- MoN (No. 194): PET-OMat-S (machine-learned potential) energy of formation -0.48 eV per atom [experimental value: MoN (phase not stated): formation enthalpy -70 kJ/mol, or -0.363 eV/atom]
- Al₄RuOs (No. 12), +3.6% shear strain between [010] and [100]: PET-MAD-S 1.6 (machine-learned potential) lowest optical phonon at the zone centre (negative if imaginary) 127.3 cm⁻¹
- TiTaS₂Se₂ (No. 187): GGA-PBE (remark: doubtful: it includes the strain energy of another functional's geometry) energy of formation -0.98 eV per atom
- MgZnO2 (P-6m2): GGA-PBEsol lattice constant a 3.475 Å, lattice constant c 4.281 Å, density 4.513 g/cm³, mean distance to the nearest neighbour 2.006 Å, shortest distance from Zn to its first shell of neighbours 2.006 Å, longest distance from Zn to its first shell of neighbours 2.141 Å